* Fe-Co-Pt compound Fe2Co3Pt5 (space group P4/mmm), (110) face, 7.6 Å film: DFT-HSE06 computed bandgap 0.00 eV
* ordered Hf1.5Zr0.5N (space group P-3m1): DFT-HSE06 density of states N(E) averaged over approximately EF ± 0.4 eV 0.481 states/eV per atom
* Ga2S2Te (space group I41md), Ca substituting for Ga, 25% Ca: mTASK computed maximum gap around the Fermi energy 1.856 eV, computed energy of the lowest unoccupied state relative to the highest occupied state 1.044 eV
* Mg7ReP4N12 (space group P1), middle pair: SevenNet-0 (machine-learned potential) pair interaction energy (negative = attractive) -1.808 eV
* Au-Ag-In compound Au3Ag4In2 (space group C2/m), (100) face, 8.8 Å film: DFT-PBEsol E_vac − EF 4.30 eV
* BaHo2PdO5 (barium holmium palladium oxide) (space group P4/mbm): mTASK net magnetic moment μ 0.89 Bohr magnetons per atom
* W-Ru-Pt compound W5RuPt4 (space group P4/mmm), (101) face, 10.8 Å film: vdW-DF3-opt1 E_vac − EF 5.11 eV
* aluminium sulfide (space group Cmc21): r2SCAN+D3(BJ) atomic volume 19.4 Å3/atom